{"compound": "NH3 adlayer on the Al-terminated Ni2Al3 (10-11) facet", "system": "1.21 nm² cell", "method": "rev-vdW-DF2", "work function at a coverage of 8.3 per nm² [eV]": 2.43, "layer-averaged Bader charge of the adsorbates at a surface density of 8.3 nm⁻² [e]": -0.29}
{"compound": "OsAl", "space_group": "Pm-3m, #221", "system": "free-standing (111) nanofilm (thickness 3.03 nm), 35 atomic layers, both faces Al-terminated", "method": "PBEsol on rescaled r²SCAN geometries", "remark": "this method missed its lab check on elements' work functions", "work function [eV]": 4.78}